Formula & System & Theory & Remark & Result \\
\hline
gaseous SbCl2Br & name: bromodichloroantimony & binary-encounter-Bethe (BEB) theory on Hartree-Fock orbitals with an ωB97M-V threshold & not checked against measurements & total electron-impact ionization cross section at the peak 13.8 Å²; electron energy at the ionization cross section maximum 65 eV \\
amorphous InGaZnO$_4$ with a low mass density of 4.75 g cm⁻³ & In atom (bonded to 5 O; to 6 O without the defect; 3.03 Å from the defect) at an O vacancy (charge +2; the missing O was bonded to 3 In and 1 Ga; nearest metals In at 2.4 Å, In at 2.6 Å, Ga at 2.7 Å, In at 3.0 Å and Zn at 3.6 Å) & LAK on r2SCAN geometries & such values missed their lab check, which had only other elements; a learned potential made the glass; the structure isn't a minimum in HSE06; includes a lasting rearrangement of the glass & ¹¹⁵In quadrupole coupling C_Q (eQV_zz/h) 366 MHz \\
PH/Mo(110) & - & r2SCAN+rVV10//rev-vdW-DF2 & the same calculation in rev-vdW-DF2 missed its lab check & formation energy (reference species: PH$_3$(g), H$_2$(g)) -2.60 eV \\
the reaction NiO(Cp)* → Ni(Cp)* + O* on Ni(111) & - & RPBE//rev-vdW-DF2 & the top lies below the separated reactants or products & forward activation barrier from the adsorbed reactant -0.31 eV \\